With PET-OMat-S+D3(BJ) (machine-learned potential), we obtain for Cs2Na2HgSb2 [R-3m] an energy of formation of -0.31 eV/atom.
Calculations on TaTiWMo [F-43m] with MS2 yield an energy of formation of -0.05 eV/atom.
With SevenNet-0+D3(BJ) (machine-learned potential), we obtain for InScGe2O7 [C2] an energy of formation of -2.18 eV/atom.
With optB88-vdW, we obtain for As2GeO5 [Cmc21] (remark: doubtful: it includes the strain energy of another functional's geometry) an energy of formation of -1.40 eV/atom.
With PET-OMAD-S (machine-learned potential), we obtain for TaAu [P4/nmm] an energy of formation of -0.12 eV/atom.
Calculations on In3PAsSb [Cm] with PET-OMAD-S (machine-learned potential) yield an energy of formation of -0.14 eV/atom.
With r2SCAN meta-GGA, we obtain for B5N2As3 [R3m] an energy of formation of 0.12 eV/atom.
Measurements on CuBr (F-43m) find a formation enthalpy of -104.6 kJ/mol (sphalerite). With GGA-PBEsol, we obtain for gamma-CuBr [F-43m] an energy of formation of -0.34 eV/atom.
With N12, we obtain for RbSiH3 [P21/m] an energy of formation of -0.04 eV/atom.
With r2SCAN+SOC, we obtain for Ti6TaMoGe4 [C2/m] (remark: doubtful: it includes the strain energy of another functional's geometry) an energy of formation of -0.52 eV/atom.
Calculations on MoTa2W3 [P4/mmm] with optB88-vdW (remark: doubtful: it includes the strain energy of another functional's geometry) yield an energy of formation of -0.10 eV/atom.
With PBEsol+D3, we obtain for RbSbTe2 [R3m] (remark: doubtful: it includes the strain energy of another functional's geometry) an energy of formation of -0.49 eV/atom.